DFT results

Calculations on an ultrathin sheet of Bi3SbSeSTe4 with PBE (remark: doubtful: it includes the strain energy of another functional's geometry) yield an E_mix (reference: Bi3SbSe2Te4 and Bi3SbS2Te4 sheets of the same type) of 3.391 meV atom⁻¹.